- protactinium arsenide PaAs2 in #129: GGA-PBE mass density 9.62 g/cc, energy above the lowest-energy combination of other phases -111 meV per atom, E_coh 5.23 eV per atom, DOS at the Fermi level 0.68 per eV per atom